Calculated properties

Q: What does r²SCAN give for La(CO3)(OH) (space group P212121)?
A: The La-site V$_{zz}$ is -14.2 ×10²¹ V/m², the asymmetry parameter of the electric field gradient at La is 0.52, the abs(C$_Q$) for La is 70.7 MHz, the highest La NQR frequency is 14.7 MHz, the H-site V$_{zz}$ is 3.98 ×10²¹ V/m² and the asymmetry parameter of the electric field gradient at H is 0.03.

Task: estimate the r²SCAN result for TiPdPtIn (space group F-43m).
Answer: In 5s orbital occupancy per atom 1.2, normalized first moment of the occupied In 5s projected density of states about E$_F$ -6.83 eV, In 5p orbital occupancy per atom 2.5 and normalized first moment of the occupied In 5p projected density of states about E$_F$ -3.71 eV

Q: What does r²SCAN give for Ni2 Pd1 Pt6 (space group No. 12)?
A: The N(E$_F$) with SOC is 0.79 per eV per atom.

Q: What does r²SCAN give for TiPt2Al2 (space group Pmmn)?
A: The unscreened Drude plasma energy is 3.67 eV, the lowest of the three principal unscreened plasma energies is 1.81 eV, the lowest bulk plasmon energy is 16.45 eV, the percentage of solar radiation absorbed by an opaque slab is 46 %, the daylight transmission at 10 nm thickness is 25 % and the hyperbolic bandwidth is 0.00 eV.

Q: What does r²SCAN give for MgTiAu4 (space group Cmmm)?
A: The mean atomic volume is 17.0 A^3/atom.

Q: What does r2SCAN+rVV10 shifted to the HSE06 gap give for Ho3 K3 Np1 S8 (space group No. 166) (remark: 4f levels left out)?
A: The photon energy hν at the 1 per micron onset of direct absorption is 3.19 eV, the theoretical absorption onset relative to the band gap is 0.21 eV, the photon energy hν at the 10 per micron onset of direct absorption is 4.05 eV, the α$_{direct}$ at λ = 589 nm is 0.00 per μm and the photovoltaic efficiency limit of a 0.5 μm film from direct optical transitions is 1.3 %.

Task: estimate the r²SCAN result for Co3 Ni2 Pd2 (space group No. 12).
Answer: unscreened plasma frequency 5.57 eV, RMS Fermi velocity 4.23 ×10⁵ m/s, figure of merit ρ$_{0λ}$ 9.51 ×10⁻¹⁶ Ω m², smallest principal plasma frequency 5.48 eV, largest intraband plasma frequency 5.70 eV and electrical resistivity times electron mean free path (ρ·λ) for transport along the best axis 8.55 ×10⁻¹⁶ Ω m²

Task: estimate the r²SCAN result for Sr2GdRuO6 (space group P21/c).
Answer: incompressibility 146 GPa

Q: What does r²SCAN give for Ba1 O12 P4 Rb2 (space group No. 82)?
A: The incompressibility is 23 GPa.

Task: estimate the r²SCAN result for La4Ni2Al5 (space group P2/m).
Answer: unscreened Drude plasma energy 3.38 eV, lowest of the three principal unscreened plasma energies 2.58 eV, lowest bulk plasmon energy 12.53 eV, localised surface plasmon Q factor (−ε$_1$/ε$_2$) for 633 nm light 0.27, percentage of solar radiation absorbed by an opaque slab 38 % and daylight transmission at 10 nm thickness 26 %

Task: estimate the r2SCAN+rVV10 result for Bi2 Ra1 Sr2 (space group No. 164).
Answer: electron band mass 0.14 m₀

Task: estimate the r²SCAN result for Ir3Zn2Ga2 (space group R-3m).
Answer: Im ε$_{inter}$ at ħω = 0.5 eV 65, Im ε$_{inter}$ at ħω = 0.75 eV 52, Im ε$_{inter}$ at ħω = 1 eV 47, Im ε$_{inter}$ at ħω = 1.25 eV 36, Im ε$_{inter}$ at ħω = 1.5 eV 27 and Im ε$_{inter}$ at ħω = 2 eV 19

Q: What does r2SCAN+rVV10 give for C$_{14}$H$_{28}$CuN$_2$O$_{12}$S$_2$ (space group No. 2)?
A: The C 2p orbital occupancy per atom is 2.9, the occupied C 2p band centre relative to the VBM is -4.19 eV, the O 2p orbital occupancy per atom is 5.0, the occupied O 2p band centre relative to the VBM is -3.79 eV, the S 3p orbital occupancy per atom is 1.2 and the occupied S 3p band centre relative to the VBM is -6.45 eV.

Task: estimate the r²SCAN result for Ga1 O6 Tb1 Te1 (space group No. 149).
Answer: electron density-of-states effective mass 0.47 m₀, electron effective density of states (Nc) at 300 K 8e+18 per cm³, energy of the next conduction band above the lowest one 3.15 eV, effective mass (holes) 5.6 m₀, DOS effective mass m*$_{DOS}$ (holes) 14 m₀ and effective density of states in the valence band at 300 K 1.3e+21 per cm³

Task: estimate the r²SCAN result for Ag3 Au4 Zn2 (space group No. 12).
Answer: reflectivity for light of wavelength 450 nm 58 %, reflectivity for light of wavelength 550 nm 84 %, reflectivity for light of wavelength 633 nm 89 % and reflectivity for light of wavelength 650 nm 90 %

Q: What does r²SCAN give for Co3 Hf2 Mo1 (space group No. 194)?
A: The largest local spin moment inside an integration sphere is 1.47 μ_B and the energy by which the best altermagnetic configuration is favored over the best non-altermagnetic one is -31 meV per magnetic atom.